α-cristobalite SiO2(101) with 4.9 single silanols per nm², reaction O-BCl2* + H2O → O-BCl(OH)* + HCl (co-reactant's ligand exchange; following O-H* + BCl3 → O-BCl2* + HCl; the grafted B is bonded to one O of the surface), 1.63 nm² cell | transition-state theory on HSE06-D3(BJ)//r2SCAN+rVV10 (remark: r2SCAN+rVV10 missed its lab check on barriers) | log10(rate/s⁻¹) per free site from the gas at 1 Torr, 300 °C: 4.7 | log10(rate/s⁻¹) per free site from the gas at 1 Torr, 400 °C: 4.0 | log10(k/s⁻¹) from the adsorbed state at 100 °C: 7.2 | log10(k/s⁻¹) from the adsorbed state at 200 °C: 8.3 | log10(k/s⁻¹) from the adsorbed state at 300 °C: 9.0 | log10(k/s⁻¹) from the adsorbed state at 400 °C: 9.5
2×1-reconstructed Si(001), otherwise Br-terminated, reaction Ge2H6(g) → GeH3* + GeH3* (dissociative adsorption) at the two atoms of one dimer (bare Si and bare Si), 2.36 nm² supercell | transition-state theory on rev-vdW-DF2//r2SCAN+rVV10 (remark: r2SCAN+rVV10 missed its lab check on barriers; a lower path may exist) | log10(rate/s⁻¹) per free site from the gas at 1 Torr, 400 °C: 1.1 | log10(rate/s⁻¹) per free site from the gas at 1 Torr, 600 °C: 1.2 | log10(rate/s⁻¹) per free site from the gas at 1 Torr, 800 °C: 1.3 | log10(rate/s⁻¹) per free site from the gas at 1 Torr, 1000 °C: 1.4 | log10(k/s⁻¹) from the adsorbed state at 400 °C: 7.3 | log10(k/s⁻¹) from the adsorbed state at 600 °C: 8.4
Si0.5Ge0.5(100)-(2×1), with one H on each dimer atom, etch step (*Ge)2SiF2 + HF(g) → (*Ge)SiF3 + *GeH (HF breaking the Si-Ge back bond; once the site has reacted with 1 HF), at a site where one Si atom starts bonded to F at 1.60, F at 1.60, Ge at 2.37, Ge at 2.37 Å, 1.22 nm² cell | transition-state theory on r2SCAN+rVV10 (remark: this method missed its lab check on barriers; a lower path may exist; one random arrangement of the alloy) | log10(rate/s⁻¹) per free site, from the gas at 1 Torr and 25 °C: -13.7 | log10(rate/s⁻¹) per free site, from the gas at 1 Torr and 250 °C: -6.6 | log10(rate/s⁻¹) per free site, from the gas at 1 Torr and 600 °C: -2.7 | log10(k/s⁻¹) from the adsorbed state at 25 °C: -8.8 | log10(k/s⁻¹) from the adsorbed state at 250 °C: 0.1 | log10(k/s⁻¹) from the adsorbed state at 600 °C: 4.9